Simulation summary

- BiLiMg (space group F-43m, no. 216): r2SCAN+D3(BJ) bulk modulus 39 GPa